At the HSE06 level, cubic Ca3MgO4 (Pm-3m, no. 221) shows a computed minimum direct band gap of 5.02 eV, a mass per unit volume of 3.37 g/cm^3 and a decomposition energy (negative if stable) of 113 meV atom⁻¹.

According to r2SCAN+rVV10, monoclinic Li2Sn2S3 (C2/c, no. 15) has a modulus of rigidity (G) of 19 GPa and a Young's modulus of elasticity of 45 GPa.